{"formula": "MnCaPH", "sg": "P63mc, hexagonal", "xc": "PBEsol+SOC", "remark": "not the ground state", "total magnetic moment per atom [μ_B/atom]": 0.9}
{"formula": "Heusler Ru2MnSb", "xc": "r2SCAN", "mean density of states in a window of roughly ±0.2 eV centred on EF [states/eV per atom]": 0.607, "Fermi-surface average of vF [10⁵ m/s]": 3.310, "spin polarization ratio near the Fermi energy [%]": 88.82, "polycrystalline shear modulus in the Voigt-Reuss-Hill approximation [GPa]": 107.6, "Hill-averaged Young's modulus [GPa]": 276.3, "C11 [GPa]": 329.3}
{"formula": "Sn3WS4Se4", "sg": "R3m, rhombohedral", "xc": "SCAN", "mean density of states in a window of roughly ±0.4 eV centred on EF [states/eV per atom]": 0.396}
{"formula": "Heusler-type Mn3Si", "case": "+1% (001) biaxial strain", "xc": "MACE-MPA-0 (machine-learned potential)", "energy difference ΔE with respect to the unstrained lattice [meV/atom]": 1.421, "half-trace of the in-plane stress tensor (compression negative) [GPa]": 2.082}
{"formula": "MnMgSe2", "sg": "P4/mmm, tetragonal", "case": "external pressure of 2.5 GPa", "xc": "LDA", "remark": "not the ground state", "calculated bandgap [eV]": 0.0}
{"formula": "Ga4In3SbAs6", "sg": "R3m, rhombohedral", "xc": "r2SCAN", "volume per atom [Å³/atom]": 26}
{"formula": "B5P2Bi2Sb", "sg": "R3m", "case": "-3.6% biaxial strain in the (11-20) plane", "xc": "r2SCAN", "energy difference ΔE with respect to the unstrained lattice [meV/atom]": 38.34, "half-trace of the in-plane stress tensor (compression negative) [GPa]": -10.79}
{"formula": "Zn2Au2Sr", "sg": "P4/nmm, tetragonal", "xc": "MACE-MPA-0 (machine-learned potential)", "C44 [GPa]": 18.11, "Hill-averaged Poisson ratio": 0.397, "longitudinal acoustic velocity (polycrystalline average) [km s⁻¹]": 2.817, "transverse elastic wave velocity in the polycrystal [km s⁻¹]": 1.163, "ΘD (elastic) [K]": 139.7}
{"formula": "ZnMgO2", "sg": "Cm, monoclinic", "xc": "r2SCAN", "density ρ [g/cc]": 4.272, "mean NN distance [angstrom]": 1.971}
{"formula": "delafossite InAgO2", "case": "-2% (11-20) biaxial strain", "xc": "LDA", "electron effective mass [m0]": 0.31}
{"formula": "CdPb3S2Se2", "sg": "R3m, rhombohedral", "case": "-2.25% (11-20) biaxial strain", "xc": "PET-OMAD-S (machine-learned potential)", "energy difference ΔE with respect to the unstrained lattice [meV/atom]": 6.274, "half-trace of the in-plane stress tensor (compression negative) [GPa]": -1.824}
{"formula": "C4H8N2O4", "sg": "C2/m, monoclinic", "xc": "HSE06+D3", "minimum first-shell coordination distance d_min of O [angstrom]": 1.254, "longest O–neighbour distance in the first coordination sphere [angstrom]": 1.254}
{"formula": "Cu2MnSc", "sg": "P4/mmm, tetragonal", "xc": "PBEsol", "lowest q = 0 optical phonon frequency ν_opt (minus sign if imaginary) [cm⁻¹]": 126.9}
{"formula": "Zn2Mg2HgSeTe4", "sg": "Cm, monoclinic", "case": "+1% (010) biaxial strain", "xc": "r2SCAN", "cell length a [angstrom]": 36.48, "lattice parameter b [angstrom]": 4.381, "lattice parameter c [angstrom]": 7.761, "density ρ [g/cc]": 5.202, "mean NN distance [angstrom]": 2.667, "minimum first-shell coordination distance d_min of Mg [angstrom]": 2.570}
{"formula": "GaKSiS4", "sg": "I-4, tetragonal", "case": "ordered, space group I-4, 33% unlike pairs", "xc": "SevenNet-l3i5 (machine-learned potential)", "E − E(I-4 order, 100% unlike pairs) [meV/atom]": 44.58}
{"formula": "CaF2", "sg": "Fm-3m, cubic", "case": "(110) biaxial strain, ε∥ = +3%, ε⊥ = 0", "xc": "HSE03", "electron effective mass [m0]": 0.55}
{"formula": "Ni5CoSi3", "sg": "I-4m2, tetragonal", "case": "in the unit cell of CoPt5Si3", "xc": "HSE06", "calculated bandgap [eV]": 0.0}
{"formula": "Al2FeSc6", "sg": "P-62m, hexagonal", "xc": "MACE-MPA-0 (machine-learned potential)", "C44 [GPa]": 38.98, "Hill-averaged Poisson ratio": 0.289, "longitudinal acoustic velocity (polycrystalline average) [km s⁻¹]": 5.518, "transverse elastic wave velocity in the polycrystal [km s⁻¹]": 3.007, "ΘD (elastic) [K]": 364.5}
{"formula": "Al3Ga2B3N8", "sg": "P-6m2, hexagonal", "xc": "r²SCAN+D3(BJ)", "reciprocal of the direction-averaged inverse hole effective mass [m0]": 0.522, "median photon energy hν for optical transitions [eV]": 7.401}
{"formula": "Ni5Fe3", "sg": "Cmmm, orthorhombic", "xc": "PBEsol", "volume per atom [Å³/atom]": 11}
{"formula": "PbHgSe2", "sg": "P-3m1", "xc": "r2SCAN", "volume per atom [Å³/atom]": 27}
{"formula": "Ba2UCoO6", "sg": "Fm-3m", "xc": "MACE-MPA-0 (machine-learned potential)", "bulk modulus K [GPa]": 98}
{"formula": "GaLiK2F6", "sg": "Fm-3m, cubic", "xc": "PBEsol", "calculated bandgap [eV]": 6.3}
{"formula": "Pb2AlLiO6", "sg": "R3, rhombohedral", "xc": "MACE-MPA-0 (machine-learned potential)", "bulk modulus K [GPa]": 82}
{"formula": "ScBiAg2Se4", "sg": "Amm2, orthorhombic", "xc": "vdW-DF-cx", "volume per atom [Å³/atom]": 27}
{"formula": "Cu4Sb6N12O", "sg": "I-43m, cubic", "xc": "PBEsol+DMFT", "largest paramagnetic-state d-shell local moment at long times [μ_B]": 0.916, "max. instantaneous d moment [μ_B]": 0.975}
{"formula": "1T-MnTe2", "sg": "P-3m1, trigonal", "expt.": "MnTe2 (cubic, Pa-3): ordered moment = 5 μB (for Mn, 4.2 K)", "xc": "LDA", "C12 [GPa]": 21.29, "C13 [GPa]": 31.35, "C33 [GPa]": 58.08, "C44 [GPa]": 25.80, "maximum local spin moment [μ_B]": 2.260, "magneto-crystalline anisotropy energy per atom (positive values indicate an easy axis) [meV/atom]": 0.177}
{"formula": "TiTa2Si3C6", "sg": "P3m1, trigonal", "case": "+3% (11-20) biaxial strain", "xc": "HSEsol", "calculated bandgap [eV]": 0.0}
{"formula": "CO2", "sg": "P6322, hexagonal", "xc": "WC", "calculated minimum vertical band gap [eV]": 5.910}
{"formula": "SnZnCu2O4", "sg": "P-1, triclinic", "case": "chemically ordered, P-1", "xc": "PBEsol", "ΔEf [eV/atom]": -1.2}
{"formula": "WMoPb2O8", "sg": "I-4, tetragonal", "xc": "PET-MAD-S 1.6 (machine-learned potential)", "volume per atom [Å³/atom]": 15}
{"formula": "MnCo4Pt", "sg": "P2/m", "case": "+3% uniaxial strain along [100]", "xc": "MACE-MPA-0 (machine-learned potential)", "energy difference ΔE with respect to the unstrained lattice [meV/atom]": 9.338, "tension-positive uniaxial stress [GPa]": 7.901}